Computed values

According to rev-vdW-DF2, a sheet of ZrTe2 has a DOS near E_F (about ±0.2 eV) of 0.335 states/eV per atom.
According to GGA-PBE, MnFeCo (I4mm) (remark: doubtful: the cells may be in different spin or electronic states, so their differences needn't come from the stated change) has a mass density of 8.652 g/cm3, an average nearest-neighbor distance ⟨d_NN⟩ of 2.465 angstrom, a lattice parameter a of 2.469 angstrom and a cell parameter along the c axis of 10.69 angstrom.
At the GGA-PBEsol level, AuNiPdGe (P3m1, #156) shows an E_form of 0.02 eV atom⁻¹.
According to PET-MAD-S 1.6 (machine-learned potential), ZnCdHg4S2Te4 (P3m1, #156) (1 + 1 superlattice) has a compression modulus of 44 GPa.
According to r²SCAN, HfTiN2 (C2/m, #12) has a computed band-gap energy of 0.00 eV.
According to PW91, CoNiAgCuSn4 (Pm, #6) (2 + 2 superlattice) has a computed band-gap energy of 0.00 eV.
At the WC level, MgInNb6 (Pm-3) (1 + 1 superlattice) (remark: doubtful: it includes the strain energy of another functional's geometry) shows an E_form of 0.16 eV atom⁻¹.
According to GGA-PBE, FeCoPdNi (R3m, #160) has a computed band-gap energy of 0.00 eV.